Calculated properties

ZrTiI5Br in Cm | PBEsol+SOC | D(E) averaged from about 0.4 eV below to about 0.4 eV above EF 0.548 states/eV per atom | magnitude of the largest atomic orbital magnetic moment 0.040 μB
Hf2Ti3N4 in P-3m1 | OFR2 | D(E) averaged from about 0.4 eV below to about 0.4 eV above EF 0.467 states/eV per atom
Ta2Te3, sheet | HSE06 hybrid DFT (remark: doubtful) | D(E) averaged from about 0.4 eV below to about 0.4 eV above EF 0.218 states/eV per atom
Ta2Pd3 in I4/mmm, V substituting for Ta, 1 in 10 | DFT (PBEsol) | D(E) averaged from about 0.4 eV below to about 0.4 eV above EF 0.711 states/eV per atom
TiHfCN in Pmm2, neutral titanium on the hafnium site (next to 2 C and 4 N), periodic cell with 32 atoms | HSE12s | D(E) averaged from about 0.4 eV below to about 0.4 eV above EF 0.233 states/eV per atom
Co5Cu in Pmn21, iron atom occupying a cobalt lattice site (next to 10 Co and 2 Cu), 10% Fe-doped | r2SCAN meta-GGA | D(E) averaged from about 0.4 eV below to about 0.4 eV above EF 0.723 states/eV per atom | degree of spin polarisation around EF -62.81 % | total spin magnetic moment of the cell 18.57 μB | highest spin moment of any atom 2.842 μB
ZrTaCr2O8 in Cmmm | MGGAC | D(E) averaged from about 0.4 eV below to about 0.4 eV above EF 0.228 states/eV per atom | degree of spin polarisation around EF 99.92 % | highest spin moment of any atom 2.579 μB
Cu3SbSe4 in I-42m, Mo substituting for Cu (site 1 of 2), 16.7% Mo | r2SCAN meta-GGA | D(E) averaged from about 0.4 eV below to about 0.4 eV above EF 0.260 states/eV per atom | degree of spin polarisation around EF 32.13 % | total spin magnetic moment of the cell 1.035 μB | highest spin moment of any atom 0.917 μB
MnFe3Se4 in P-42m, gold atom occupying a manganese lattice site, 1 out of 4 | r2SCAN meta-GGA (remark: doubtful: the average over energy may be far from the value at the Fermi level itself, and can even change the other way) | D(E) averaged from about 0.4 eV below to about 0.4 eV above EF 0.451 states/eV per atom | degree of spin polarisation around EF -32.18 %
MgTi2Rh3 in P4/mmm | r2SCAN meta-GGA | D(E) averaged from about 0.4 eV below to about 0.4 eV above EF 0.740 states/eV per atom
Y3Rh3In2 in P63/mcm, neutral yttrium vacancy defect, periodic cell with 32 atoms | DFT (PBEsol) | D(E) averaged from about 0.4 eV below to about 0.4 eV above EF 0.646 states/eV per atom
Sc4Sn3 in I-43d, neutral tin vacancy defect, periodic cell with 28 atoms | r2SCAN meta-GGA | D(E) averaged from about 0.4 eV below to about 0.4 eV above EF 0.832 states/eV per atom
CaGa3Al in I4mm | DFT (PBEsol) | D(E) averaged from about 0.4 eV below to about 0.4 eV above EF 0.241 states/eV per atom
Sc6ZnIn in P4/mmm | optB88-vdW | D(E) averaged from about 0.4 eV below to about 0.4 eV above EF 1.404 states/eV per atom
Ru2NiCu in P4/mmm | r2SCAN meta-GGA | D(E) averaged from about 0.4 eV below to about 0.4 eV above EF 1.173 states/eV per atom
Ti2RuZn in P4/mmm, neutral zinc vacancy defect, periodic cell with 32 atoms | WC | D(E) averaged from about 0.4 eV below to about 0.4 eV above EF 0.673 states/eV per atom